[PET-OMat-S (machine-learned potential)] magnesium beryllium telluride (MgBe2Te3) (space group Cc), B dopant on a Be site (B_Be) (site 1 of 2), 1 in 12: substitution energy = 2.8 eV
[MACE-MPA-0 (machine-learned potential)] lacunar spinel V4AlS8 (space group F-43m), Br dopant on a S site (Br_S) (4-fold site), 1 in 16: substitution energy = 0.1 eV
[SG4] In5GaN4As2 (space group P1), P dopant on an As site (P_As) (next to 1 Ga and 3 In), 1 in 4 (remark: doubtful: it includes the strain energy of another functional's geometry): substitution energy = -0.3 eV
[HSE06] Li-Ir-Sn compound LiIrSn4 (space group Fmmm), Au dopant on a Li site (Au_Li), 1 in 4 (remark: doubtful: it includes the strain energy of another functional's geometry): substitution energy = 1.3 eV
[r²SCAN] palladium chromium telluride (PdCr2Te4) (space group I4_1/amd), Mn dopant on a Cr site (Mn_Cr), 1 in 8: substitution energy = -0.3 eV
[r²SCAN] lanthanum gallium telluride (La5GaTe8) (space group I-4), Sr dopant on a La site (Sr_La) (site 2 of 2), 1 in 10: substitution energy = 1.0 eV
[r²SCAN] La2Au3ZnGa4 (space group P-4m2), Al substituting for Ga (site 1 of 3), 1 in 16: substitution energy = -0.2 eV
[HSE06] Mg-Pt-Pd compound MgPt5Pd2 (space group C2/m), Ag dopant on a Pd site (Ag_Pd), 1 in 8: substitution energy = 0.2 eV
[r2SCAN+rVV10] post-perovskite MgSiO3, Sn dopant on a Si site (Sn_Si), 1 in 12: substitution energy = 4.3 eV
[HSE06] wadsleyite (Mg2SiO4) (space group Imma), Ag substituting for Si, 1 in 8: substitution energy = 12.8 eV
[PBEsol] As2S5 (space group Fdd2), Cl dopant on a S site (Cl_S) (next to 2 As), 1 in 30: substitution energy = 0.3 eV
[HSE06] monoclinic Ga2S3, Hg dopant on a Ga site (Hg_Ga) (site 1 of 2), 1 in 16 (remark: doubtful: it includes the strain energy of another functional's geometry): substitution energy = 2.7 eV
[PBEsol] titanium vanadium molybdenum nitride (TiVMo2N4) (space group P-6m2), C dopant on a N site (C_N) (next to 3 Mo and 3 V), 1 in 16: substitution energy = 1.6 eV
[PET-OMAD-S (machine-learned potential)] Mg-La-Pd compound Mg2LaPd (space group Cmcm), Pb dopant on a Mg site (Pb_Mg), 1 in 12: substitution energy = -1.0 eV
[r2SCAN+rVV10] hafnium rhodium silicide (HfRh6Si4) (space group P-6m2), Co dopant on a Rh site (Co_Rh) (5-fold site), 1 in 18: substitution energy = 1.0 eV
[HSE06] Fe6B2Si (space group Immm), Os dopant on a Fe site (Os_Fe) (10-fold site), 1 in 24 (remark: doubtful: it includes the strain energy of another functional's geometry): substitution energy = 0.5 eV
[r²SCAN] InGa2As2Sb (space group I-4m2), Mg dopant on a Ga site (Mg_Ga), 1 in 10 (remark: doubtful): substitution energy = 0.1 eV
[PBEsol] Sb6S2Te7 (space group C2/m), I dopant on a Te site (I_Te) (site 2 of 4), 1 in 21: substitution energy = -0.1 eV
[PBEsol] TaNb3As2P2 (space group P1), Ti substituting for Nb (next to 2 As and 4 P), 1 in 9: substitution energy = 0.0 eV
[GAM] Sc2IrAl (space group Fm-3m), Hf substituting for Sc, 1 in 16 (remark: doubtful: it includes the strain energy of another functional's geometry): substitution energy = 0.1 eV
[r²SCAN] aluminum antimonide (AlSb) (space group Pa-3), Cd dopant on an Al site (Cd_Al), 1 in 16: substitution energy = 0.4 eV
[PBEsol] Sr2Au3Zn4Al (space group C222), Hg substituting for Au (5-fold site), 1 in 9: substitution energy = 0.6 eV
[HSE06] Rb2ZrCl2I4 (space group C2/m), Hf dopant on a Zr site (Hf_Zr), 1 in 4: substitution energy = 0.0 eV
[PBEsol] Pt-Zn-Sn compound Pt9ZnSn2 (space group P4/mmm), Sb dopant on a Sn site (Sb_Sn), 1 in 8: substitution energy = 0.6 eV
[PBEsol] NbAs (space group I41md), In substituting for Nb, 1 in 18 (remark: doubtful): substitution energy = 3.4 eV
[PBEsol] Ag-In-Sn compound AgInSn (space group F-43m), Cd dopant on an In site (Cd_In), 1 in 8: substitution energy = 0.1 eV
[mBEEF] tantalum telluride (TaTe2), Nb dopant on a Ta site (Nb_Ta) in a sheet, 1 in 12 (remark: doubtful: it includes the strain energy of another functional's geometry): substitution energy = -0.7 eV
[HSE06] copper zinc tin sulfide (Cu2ZnSnS4) (space group I-4), Se dopant on a Zn site (Se_Zn), 1 in 4: substitution energy = 3.9 eV
[HSE06] Ba2AgZn4Al3 (space group P-4m2), Pb substituting for Ag, 1 in 4: substitution energy = -0.4 eV
[r2SCAN+D3(BJ)-ATM] Nb-Au compound NbAu2 (space group P6/mmm), Ge dopant on a Nb site (Ge_Nb), 1 in 9 (remark: doubtful: it includes the strain energy of another functional's geometry): substitution energy = 1.6 eV
[r2SCAN+SOC] Zr2S (space group P63/mmc), Sn substituting for Zr, 1 in 16: substitution energy = 1.1 eV
[PBEsol] titanium platinum nickel germanide (Ti3Pt2NiGe3) (space group Imm2), Al dopant on a Ge site (Al_Ge) (next to 2 Ni, 2 Pt and 6 Ti), 1 in 12: substitution energy = 0.8 eV